DFT results

PET-MAD-S 1.6 (machine-learned potential) run on Pt5Ag3 (R-3m) finished: bulk modulus B = 181 GPa
PET-OMAD-S (machine-learned potential) run on In3NPAs (Imm2) finished: bulk modulus B = 76 GPa
PET-MAD-S 1.6 (machine-learned potential) run on Ti2WAl3 (Cmmm) finished: bulk modulus B = 128 GPa
PET-OMat-S (machine-learned potential) run on BeCd4S2Se3 (Imm2) finished: bulk modulus B = 52 GPa
DFT (PBEsol) run on ZrIrNiSi2 (I-4m2) finished: bulk modulus B = 205 GPa
PET-MAD-S 1.6 (machine-learned potential) run on SnSi6C (P3m1) finished: bulk modulus B = 88 GPa
rVV10 run on BiPTe2S (P2/m) finished: bulk modulus B = 34 GPa
rigid-ion Morse (force field) run on TiSiO4 (titanium orthosilicate) (Cmmm) finished: bulk modulus B = 268 GPa
rVV10 run on ZnAl2SnO6 (P-3m1) finished: bulk modulus B = 93 GPa
DFT (PBEsol) run on Al2Te2S (P1) finished: bulk modulus B = 31 GPa
HSE12 run on Cs5RbCl2Br4 (C2/m) finished: bulk modulus B = 12 GPa
DFT (PBEsol) run on Ti6HfNb2In3 (Cmmm) finished: bulk modulus B = 115 GPa
PET-OMat-S (machine-learned potential) run on Zn2SnSe2S2 (C2) finished: bulk modulus B = 32 GPa
DFT (PBEsol) run on Ni3PdSi8 (Pm-3m) finished: bulk modulus B = 151 GPa
PET-OMat-S+D3(BJ) (machine-learned potential) run on YAgS2 (C2) finished: bulk modulus B = 72 GPa
DFT (PBEsol) run on Zn4SSeTe2 (R3m) finished: bulk modulus B = 58 GPa
MACE-MPA-0 (machine-learned potential) run on Ag2ZnSiTe4 (I-42m) finished: bulk modulus B = 39 GPa
PET-MAD-S 1.6 (machine-learned potential) run on Ca4Mg4SeSTe6 (Pm) finished: bulk modulus B = 33 GPa
rigid-ion Morse (force field) run on MgNi2O3 (C2/m) finished: bulk modulus B = 184 GPa
PET-OMat-S (machine-learned potential) run on CsGeAs (P3m1) finished: bulk modulus B = 25 GPa
PET-MAD-S 1.6 (machine-learned potential) run on Al4NAs2P (P3m1) finished: bulk modulus B = 89 GPa
DFT (PBEsol) run on SrCaMgPBi (Cmc21) finished: bulk modulus B = 38 GPa
DFT (PBEsol) run on Au2HgSiTe4 (I-42m) finished: bulk modulus B = 55 GPa
MACE-MPA-0 (machine-learned potential) run on TiGeTe (P4/nmm) finished: bulk modulus B = 84 GPa